Computed values

At the PBEsol level, Na₂O in Pnma shows a median energy of the optical transitions of 6.100 eV. At the PBEsol level, Pb2SnHf3O9 in Cmmm (remark: doubtful: two programs disagree under PBEsol) shows a median energy of the optical transitions of 5.670 eV. According to PBEsol, PbHg₂S₃ in Cc (same cell size and shape as CdHg₂S₃) has a median energy of the optical transitions of 3.783 eV. At the r2SCAN level, ordered Mg₀.₅Cd₀.₅Te in Amm2 (+1% uniaxial deformation along [010]) shows a median energy of the optical transitions of 5.069 eV, an energy relative to the unstrained cell of 0.206 meV/atom and a uniaxial stress, positive in tension of 0.234 GPa.